Simulation summary

| Formula | Symmetry | Case | Functional | Remark | Result |
|---|---|---|---|---|---|
| CaVO2 | R-3m | - | r²SCAN+U and HSE06 | - | maximum polar-mode LO frequency ω_LO 605 cm^-1 |
| CeMo6S8 | R-3 | at 600 K | r2SCAN | metallic, and in good metals electrons carry most of the heat; the lattice part leaves out scattering by electrons, so may be too high | lattice thermal conductivity κ_L of an individual 100 nm crystallite along the a axis 1.2 W/(m K); intragrain lattice thermal conductivity along b for a grain size of 100 nm 1.2 W/(m K); lattice thermal conductivity along the c axis within a single 100 nm grain 1.6 W/(m K) |